According to DFT (r2SCAN), the (001) surface of Ti2ZnN in Cmcm (6.2 Å film) has a surface formation energy of 1.80 J/m².
According to DFT-PBEsol, a nickel dopant on a bismuth site in kusachiite (copper bismuthate) (1 out of 8) (remark: not the ground state) has a substitutional energy of 2.17 eV.
At the r2SCAN+SOC level, the (110) face of Ti₂MoPd in Fm3̄m (film thickness 6.6 Å) shows an electronic density of states near the Fermi level (within about 0.2 eV) of 0.882 states/eV per atom.
At the DFT (r2SCAN) level, a neutral niobium vacancy in NbFe₂ in Fd3̄m (Fe-rich limit, 24-atom supercell) shows a defect formation energy of 2.94 eV.
According to DFT (r2SCAN), the (100) face of LaOsGe₃ in I4mm (film thickness 13.2 Å) has a vacuum work function of 4.16 eV.
At the DFT (r2SCAN) level, the (101̄1) face of Cu₇In₆ in R3̄m (film thickness 8.9 Å) shows a surface formation energy of 0.69 J/m².
At the DFT (LDA) level, a scandium dopant on a molybdenum site (site 1 of 2) in Mo₂V₂S₇Se in P3m1 (1 out of 6) (remark: doubtful: it includes the strain energy of another functional's geometry) shows a substitutional energy of 0.36 eV.
According to SevenNet-l3i5 (machine-learned potential), MgLaNi2Si2 in P-3m1 (remark: without LO-TO splitting) has a top zone-centre optical mode of 345 cm^-1.
At the hybrid DFT (HSE06) level, the (11-20) surface of Cd2SnS2Se in P3m1 (9.9 Å film) shows a theoretical Eg (direct) of 1.139 eV.
At the DFT (r2SCAN) level, a phosphorus dopant on an arsenic site in a sheet of Ni₅AsTe₂ (1 out of 4) shows a vacuum work function of 4.32 eV.
At the v2-sregTM level, the (101) face of HfAgGe₂ in P4/nmm (film thickness 7.1 Å) (remark: doubtful) shows a vacuum work function of 4.77 eV.
According to hybrid DFT (HSE06), the (100) face of AgAl in P4/mmm (film thickness 10.0 Å) (remark: doubtful: it includes the strain energy of another functional's geometry) has a surface formation energy of 0.91 J/m².
At the rev-vdW-DF2 level, a rhodium dopant on an aluminum site (6-fold site) in θ-aluminium oxide (1 out of 24) (remark: doubtful: it includes the strain energy of another functional's geometry) shows a substitutional energy of 6.40 eV.
At the r2SCAN+rVV10 level, the (010) face of NiGeP₃ in Cc (film thickness 10.6 Å) shows an electronic density of states near the Fermi level (within about 0.2 eV) of 0.221 states/eV per atom.
At the hybrid DFT (HSE06) level, KLuO₂ in P6₃/mmc shows a theoretical widest band gap in the vicinity of the Fermi level of 5.536 eV and a theoretical highest occupied to lowest unoccupied eigenvalue gap of 5.536 eV.
At the HISS level, the (010) face of LiSnBr₃ in P2₁/m (film thickness 8.6 Å) shows an electron affinity of 2.87 eV.